When Ni2Sb3O7 (space group Cmc21) is calculated with r2SCAN, the net magnetic moment μ is 0.00 μB per atom.
We ran optB88-vdW on In2O3 (space group Pnma) (remark: doubtful: it includes the strain energy of another functional's geometry) and found that its relative total energy (Pbca phase taken as zero) is 179.6 meV/atom.
When GaAl2BN4 (space group P-6m2, no. 187) (at p = 2 GPa) is calculated with PBEsol+D3(BJ), the computed bandgap energy is 2.07 eV.
We ran PBE on TaNbN2 (space group P-6m2) and found that its density of states N(E) averaged over approximately EF ± 0.2 eV is 0.194 states/eV per atom and its average vF is 4.283 10⁵ m/s.
We ran PET-OMat-S (machine-learned potential) on TiMoN2 (space group Cc, no. 9) (-1.5% (100) biaxial strain) and found that its energy relative to the unstrained structure is 7.788 meV/atom and its average in-plane stress (tensile positive) is -8.574 GPa.
When KLiNb2O6 (space group R3m, no. 160) (-0.8% (0001) biaxial strain) is calculated with SCAN, the atomic volume is 15.0 Å³/atom.
When ordered Ge0.25Si0.75O2 (space group C2, no. 5) is calculated with HSE06, the computed bandgap energy is 6.55 eV.
We ran PBE on K2YAuCl6 (space group Fm-3m, no. 225) and found that its atomic volume is 30.7 Å³/atom.